Computed values

r2SCAN+rVV10 gives Mn4Ni4Be2P in P4/nmm (remark: the magnetic order is undecided) a net magnetization of 0.3 Bohr magnetons per atom.